Calculated properties

* Hf2WV2Se10 in P-3m1: PBEsol+SOC DOS within ~0.4 eV of EF 0.529 states/eV per atom, max. atomic spin moment ms 1.252 Bohr magnetons, maximum absolute m_orb over all atomic sites 0.018 Bohr magnetons
* Ta2Ni12Si7 in P-3: LDA DOS within ~0.4 eV of EF 0.581 states/eV per atom
* Zr3SnSe6Te2 in P1, at 3 gigapascals: LDA DOS within ~0.4 eV of EF 0.285 states/eV per atom
* Cu4ZnCdAl2Te8 in Amm2, -0.5% biaxial strain parallel to (001): PBEsol DOS within ~0.4 eV of EF 0.436 states/eV per atom, E_strain 0.097 meV per atom, average in-plane normal stress (+ tensile, − compressive) -0.227 GPa
* B5Al3PSb7 in Pmm2: PBEsol DOS within ~0.4 eV of EF 0.106 states/eV per atom
* Sc5HfN5 in C2/m: HSE06 DOS within ~0.4 eV of EF 0.230 states/eV per atom
* TaNb2Ni2Al7 in Cm: PBEsol DOS within ~0.4 eV of EF 0.613 states/eV per atom
* Sr3Mo2Se7 in I4/mmm: r2SCAN DOS within ~0.4 eV of EF 0.530 states/eV per atom, spin polarization near the Fermi level 73.52 %, max. atomic spin moment ms 1.695 Bohr magnetons
* In3Ga3PSb5 in Pmm2, -3.6% biaxial strain in the (001) plane, other dimensions held: N12-SX DOS within ~0.4 eV of EF 0.308 states/eV per atom
* W5MoN6 in P3m1, +1% biaxial strain parallel to (0001): BEEF-vdW DOS within ~0.4 eV of EF 0.714 states/eV per atom, E_strain 2.895 meV per atom, average in-plane normal stress (+ tensile, − compressive) 4.003 GPa
* güggenite (MgCu2O3), applied [100]–[001] shear of +1.5%: PBEsol DOS within ~0.4 eV of EF 0.359 states/eV per atom, E_strain 0.370 meV per atom, shear stress σs 0.807 GPa
* Sc9In3N2 in P-3m1: PBEsol DOS within ~0.4 eV of EF 0.786 states/eV per atom, GH 62.25 GPa, Hill-averaged Young's modulus 152.1 GPa, single-crystal elastic constant C11 182.2 GPa, single-crystal elastic constant C12 50.53 GPa, single-crystal elastic constant C13 41.81 GPa
* SrIrIn in Pnma: HSE06 DOS within ~0.4 eV of EF 0.385 states/eV per atom
* Rh6CoNiAl8 in I4/mmm: PBEsol DOS within ~0.4 eV of EF 0.380 states/eV per atom
* TiWPt2Si2 in P21/m: LDA DOS within ~0.4 eV of EF 0.610 states/eV per atom
* WNbO4 in I41md, on the lattice of WVO4: revTPSS DOS within ~0.4 eV of EF 0.290 states/eV per atom
* Mn2FeAl3 in P4/mmm, +2% biaxial strain in (001), no Poisson relaxation: SOGGA DOS within ~0.4 eV of EF 0.896 states/eV per atom, max. atomic spin moment ms 2.145 Bohr magnetons
* WCo3 in R-3m: r2SCAN DOS within ~0.4 eV of EF 0.588 states/eV per atom, spin polarization near the Fermi level -9.39 %, max. atomic spin moment ms 0.834 Bohr magnetons
* Ba2MnNbO6 in Fm-3m, spin-restricted: r²SCAN+rVV10 DOS within ~0.4 eV of EF 0.618 states/eV per atom
* WFeRu6 in P4/mmm: PBEsol (remark: not the ground state) DOS within ~0.4 eV of EF 1.124 states/eV per atom, max. atomic spin moment ms 1.760 Bohr magnetons
* CaTaO2 in C2/m: PBEsol+SOC DOS within ~0.4 eV of EF 0.274 states/eV per atom
* Co3RuAg6Cu6 in Pm: PBEsol DOS within ~0.4 eV of EF 0.699 states/eV per atom, spin polarization near the Fermi level -45.80 %, max. atomic spin moment ms 1.751 Bohr magnetons
* Ti12Cu3Ni in I4/mmm, under uniaxial strain of +2% in the [110] direction, other dimensions fixed: HSE06 DOS within ~0.4 eV of EF 0.723 states/eV per atom, E_strain 3.702 meV per atom, uniaxial stress (+ tensile, − compressive) 3.753 GPa
* Pt2NiAgCo8 in P2/m, under uniaxial strain of +2% in the [010] direction, other dimensions fixed: HSE06 DOS within ~0.4 eV of EF 0.272 states/eV per atom, spin polarization near the Fermi level -38.03 %, max. atomic spin moment ms 2.304 Bohr magnetons
* CaSn2Cu3O6 in P4mm: r²SCAN+D3(BJ) DOS within ~0.4 eV of EF 0.358 states/eV per atom
* Au3InSbBi in P21/m: WC DOS within ~0.4 eV of EF 0.392 states/eV per atom
* Zr2WReS8 in Pmm2, applied [100]–[001] shear of +3%: LDA DOS within ~0.4 eV of EF 0.426 states/eV per atom
* AuAgCo6In4 in P3m1: PBEsol DOS within ~0.4 eV of EF 1.179 states/eV per atom, spin polarization near the Fermi level -62.52 %, max. atomic spin moment ms 1.804 Bohr magnetons
* Nb2WMoSe8 in Pmm2, under uniaxial strain of +2.25% in the [100] direction, other dimensions fixed: rev-vdW-DF2 DOS within ~0.4 eV of EF 0.432 states/eV per atom, E_strain 4.502 meV per atom, uniaxial stress (+ tensile, − compressive) 3.236 GPa
* Fe5BGe2 in I4/mcm, +3% biaxial strain parallel to (100): PBEsol DOS within ~0.4 eV of EF 0.879 states/eV per atom, spin polarization near the Fermi level -56.29 %, max. atomic spin moment ms 2.064 Bohr magnetons, average in-plane normal stress (+ tensile, − compressive) 7.714 GPa
* MgHf2Ni4Al in P312: r2SCAN DOS within ~0.4 eV of EF 0.592 states/eV per atom, ΔE relative to the P-3m1 configuration -1.571 meV per atom
* HfPd6Al in Amm2: r²SCAN+SOC DOS within ~0.4 eV of EF 0.436 states/eV per atom